r2SCAN+rVV10 gives v<sub>Al</sub><sup>×</sup> (site 4 of 9) in Al<sub>9</sub>NiPt<sub>5</sub> in #156 (45-atom cell, from the pure elements) an E<sub>f</sub> of 2.5 eV. SG4 predicts that Sb<sub>Al</sub><sup>×</sup> (next to 4 P) in Al<sub>2</sub>In<sub>3</sub>P<sub>3</sub>Sb<sub>2</sub> in #8 (30-atom cell, from the pure elements) has an E<sub>f</sub> of 1.4 eV. r2SCAN+SOC gives a neutral Zn vacancy (site 1 of 3) in SrAg6Zn6 in C2/m (26-atom cell, from the pure elements) an E<sub>f</sub> of 0.8 eV. r²SCAN gives O<sub>i</sub><sup>×</sup> in Ag<sub>2</sub>CaCu<sub>9</sub> in #12 (36-atom cell, from the pure elements) an E<sub>f</sub> of -1.1 eV. r²SCAN gives a neutral Au-on-Pd antisite (site 3 of 3) in Pd2Au3Cu in C2/m (36-atom cell, from the pure elements) an E<sub>f</sub> of 0.1 eV. PET-OMat-S+D3(BJ) (machine-learned potential) gives S<sub>Sn</sub><sup>×</sup> in S<sub>2</sub>Se<sub>2</sub>SnTi in #164 (54-atom cell, from the pure elements) an E<sub>f</sub> of 1.6 eV. GGA-PBEsol gives v<sub>La</sub><sup>×</sup> in BaLa<sub>2</sub>O<sub>4</sub> in #63 (28-atom cell, from the pure elements) an E<sub>f</sub> of 11.4 eV. HSE predicts that v<sub>Se</sub><sup>×</sup> in CuSe<sub>4</sub>Ta<sub>4</sub>Te<sub>4</sub> in #216 (52-atom cell, from the pure elements) (remark: doubtful: it includes the strain energy of another functional's geometry) has an E<sub>f</sub> of 3.6 eV. TM predicts that v<sub>Y</sub><sup>×</sup> in Sb<sub>2</sub>Sc<sub>2</sub>YZr in #107 (30-atom cell, from the pure elements) (remark: doubtful: it includes the strain energy of another functional's geometry) has an E<sub>f</sub> of 3.3 eV. r²SCAN gives a neutral Pt vacancy in Mo5Pt4 in I4/mmm (27-atom cell, Mo-rich) an E<sub>f</sub> of 2.7 eV. r2SCAN+D3(BJ)-ATM predicts that O<sub>i</sub><sup>×</sup> in Hf<sub>4</sub>Se<sub>6</sub>Te<sub>4</sub>Zr in #156 (45-atom cell, from the pure elements) (remark: doubtful: it includes the strain energy of another functional's geometry) has an E<sub>f</sub> of -2.2 eV. GGA-PBEsol gives a neutral Ga vacancy (site 3 of 5) in InGa5PAs5 in Pm (24-atom cell, from the pure elements) (remark: doubtful) an E<sub>f</sub> of 3.3 eV.